According to ωB97M-V//ωB97X-D3(BJ), gaseous GeH(AsH3) (name: (arsine)hydridogermanium) (remark: not checked against measurements) has an adiabatic electron affinity (rearranged anion) of 2.65 eV.
According to r²SCAN+rVV10, initially bare wurtzite ZnO(10-10), after replacing 4.5 O per nm² by 2 F each (1.34 nm² cell) has a shift of the vacuum level from the unmodified surface, relative to the potential deep in the slab of 1.26 eV.
At the r²SCAN level, Ga at the Σ5 symmetric tilt grain boundary on the (310) plane with [001] tilt axis in fcc Ag (substituting for Ag 2.4 Å from the boundary plane, one solute atom per 1.07 nm²) (remark: this method missed its lab check) shows a segregation energy ΔE_seg from a bulk Ag substitutional site (negative if bound) of -0.07 eV.
At the r²SCAN+rVV10 level, an inhibitor layer of aniline (bound by aniline → C6H6N* + ½ H2) on bare (110) face of molybdenum (1.54 nm² cell) (remark: this method missed its lab check on layers' densities and losses) shows a reaction energy per molecule for raising the grafting density from 0 to 0.7 nm⁻² of -3.31 eV, a reaction energy per molecule for raising the grafting density from 0.7 to 1.3 nm⁻² of -2.92 eV, a reaction energy per molecule for raising the grafting density from 1.3 to 2 nm⁻² of -3.00 eV, a reaction energy per molecule for raising the grafting density from 2 to 2.6 nm⁻² of -2.82 eV and a reaction energy per molecule for raising the grafting density from 2.6 to 3.3 nm⁻² of 0.28 eV.
According to scalar-relativistic r²SCAN, an isolated neutral Na–Pd atom pair (lowest electronic state found, the interaction energy over the bare nuclei's repulsion) (remark: not checked against measurements) has a screening function at an interatomic distance of 1.1 Å of 0.00807, a screening function at an interatomic distance of 1.2 Å of 0.00552, a screening function at an interatomic distance of 1.3 Å of 0.00373, a screening function at an interatomic distance of 1.4 Å of 0.00249, a screening function at an interatomic distance of 1.5 Å of 0.00164 and a screening function at an interatomic distance of 1.6 Å of 0.00106.
At the r²SCAN level, a regular Si-O bond near the interface of SiO2 on Si(001) (0.7 Å into the amorphous SiO2 from interface 1, total charge 0, reaction: among the atoms of Si-O + H2O, a step that breaks O-H and forms Si-O and O-H) (remark: one path at one site in one model; the reactants have a lower arrangement; not checked against measurements) shows a ΔE_rxn of 0.77 eV.
At the rev-vdW-DF2 level, a 3-atom In cluster on Si(100)-(2×1):H with one H on each dimer atom (lowest form found, unreacted with the surface) (remark: the same calculation in r2SCAN+rVV10 missed its lab check; rests on an intact structure that is metastable against reacting with the surface; the flat form isn't level) shows a binding energy per atom relative to isolated adatoms (positive = bound) of 0.33 eV, an E_detach (one atom to an isolated adatom) of 0.53 eV and an Eb/n relative to isolated gas-phase atoms (positive = bound) of 1.43 eV.
According to r²SCAN+rVV10//rev-vdW-DF2, the reaction Al(hfac)(CH3)* → Al(CH3)* + hfac* on Ru(0001) (hfac: hexafluoroacetylacetonate) (remark: this method puts whole depositions too far uphill) has an energy change of the surface reaction, each species adsorbed on its own of 1.08 eV.
At the ωB97M-V//ωB97X-D3(BJ) level, gaseous PbCl4 (name: lead tetrachloride) shows a Cl 3p contribution to the hole orbital after ionisation without geometry relaxation of 99 % and a root-mean-square (RMS) radius of the orbital from which the electron is removed in vertical ionization of 1.7 Å.
At the RPBE//rev-vdW-DF2 level, the reaction CH3C* + O* → CH2C* + OH* on the Ir(111) surface (remark: not checked against measurements) shows an energy change of the surface reaction, each species adsorbed on its own of 0.56 eV.
According to PBEsol on HSE06 geometries, Ge_Si-Ge_Si in α-quartz SiO2 (charge -1, spin 1/2, about C1 symmetry, nucleus: Ge with 4 O at 1.79 to 1.92 Å, part of the defect and with the most spin) (remark: this charge is never the stable one; the isotropic part lacks core polarization) has a ⁷³Ge isotropic HF parameter a of -586 MHz and a uniaxial part (A∥ − A_iso)/2 of the Ge-73 hyperfine tensor of -9.22 MHz.
According to HSE06, W-site Os in free-standing 2H-WSe2 single layer (remark: such values missed their lab check) has an acceptor ionization energy (0/−) of 1.97 eV, an E_CBM - E(0/−) of 0.11 eV and a Fermi-level position of the 0/-1 charge-state transition, with the vacuum level as zero of -3.50 eV.
According to ωB97M-V/SMD//B3LYP-D4, the first transition state in the aqueous cleavage of the Ti-N bond of Ti(OOH)(OH)2-NHTi(OH)3 (a cluster model of titanium nitride in peroxide) by HF with H3O⁺ (3 further explicit waters, etchant at 1 mol/L, its parts already together, a path on which the metal first binds the new group; at this point: Ti-F forms and H transfer) has a Wiberg bond order between the central Ti and the leaving N of 0.50, an IAO atomic charge at the Ti centre of 1.48 e, an IAO charge on the leaving N of -0.93 e and a Ti-F Wiberg bond order (forming bond) of 0.11.
At the r²SCAN level, NiAl [Pm-3m] (in tension along [110], other stresses relaxed) (remark: past the first instability in r2SCAN) shows a d_min(Ni–Al) at peak stress (neighbor pairs of the unstrained lattice) of 2.43 Å, a largest separation of initially neighbouring nickel and aluminum atoms at the highest stress reached of 2.81 Å, a shortest interatomic distance d(Ni–Ni) at the highest stress for pairs that were neighbours before straining of 2.65 Å, a d_max(Ni–Ni) at peak stress over the neighbour pairs of the undeformed lattice of 3.21 Å, a shortest interatomic distance d(Al–Al) at the highest stress for pairs that were neighbours before straining of 2.65 Å and a d_max(Al–Al) at peak stress over the neighbour pairs of the undeformed lattice of 3.21 Å.
According to HSE06 on r²SCAN geometries, an O atom (bonded to 4 In; 3.98 Å from the defect) at interstitial H (charge +1; as a hydroxyl; nearest metals Zn at 2.3 Å, Zn at 2.5 Å, In at 2.6 Å, Zn at 2.9 Å and In at 2.9 Å) in amorphous In-Zn-O with In:Zn = 1:1 (remark: such values missed their lab check; a learned potential made the glass; the sign means little, as η is near 1) has a ¹⁷O C_Q of -2.66 MHz.
At the HSE06 on r²SCAN+rVV10 geometries level, a free-standing HfO2 slab (parent phase: polar orthorhombic Pca21, orientation: (001), cation layers: 6) (polar axis c, with 1 NH3 taken up on each face per 26 Å² cell, faces named by its polarization as cut) (remark: not checked against measurements; the film left that phase as it relaxed, and what it became depends on the search; sensitive to the arrangement of H) shows a difference in vacuum energy level, positively poled face minus negatively poled face of 0.00 eV.